First-principles data

P42/nmc tetragonal Hf₀.₅Zr₀.₅O₂, Sc on 6.25% of cation sites, compensating O vacancies on 1.56% of O sites, film constrained in plane to the (111) net of the polar phase, biaxially strained by +1%, own lowest-energy orientation, alloy modeled by one Hf₁₅Zr₁₅Sc₂O₆₃ SQS | r2SCAN+rVV10 | effective coordination number (ECN) of Sc 6.2 | average bond length of Sc 2.143 Å | effective coordination number (ECN) of Hf 6.4 | average bond length of Hf 2.125 Å | effective coordination number (ECN) of Zr 6.6 | average bond length of Zr 2.150 Å
a free-standing (100) film of 8 cation layers cut from polar orthorhombic (Pca21) Hf0.5Zr0.5O2, polar axis c, Hf and Zr in alternate planes, with 2 H2O taken up on each face per 26 Å² cell | HSE06 on r2SCAN+rVV10 geometries (remark: not checked against measurements; sensitive to the arrangement of H) | E_vac(P+ face) − E_vac(P− face) -0.44 eV | ionization potential change ΔI compared with the bare slab (bulk valence band top to vacuum level, both faces averaged) -1.67 eV
LiPt3B (P-62m), r2SCAN structure | LAK | product of bulk resistivity and electron mean free path for current along a, with constant mean free path 27.4 ×10⁻¹⁶ Ω m² | (ρ₀λ)_c, constant mean free path 6.36 ×10⁻¹⁶ Ω m² | product of bulk resistivity and electron mean free path ρ_0λ (constant λ, conductivity averaged over directions) 13.0 ×10⁻¹⁶ Ω m²
molybdenite (molybdenum disulfide) (P6₃/mmc, No. 194), Si_S center | r2SCAN+rVV10 with HSE06 band edges (remark: a further charge may be stable) | lowest stable charge state -2 e